Compound & Space group & Theory & Remark & Alloy formation enthalpy from the Immm parent compounds Ti4In and Hf4In [meV atom⁻¹] \\
\hline
Hf3TiIn & Imm2 & DFT-LDA & doubtful: it includes the strain energy of another functional's geometry & 4.668 \\